Cu1 Ga1 Se2 (R-3m) was studied in r2SCAN, where its calculated band gap equals 0.39 eV. In experiments on Cu1 Ga1 Se2 (chalcopyrite, I-42d), the band gap is 1.63 eV (298 K, one of two listed values).
Within PET-OMat-S (machine-learned potential), C1 N1 Ru2 W2 (Pm) is found to have a bulk modulus of 298 GPa.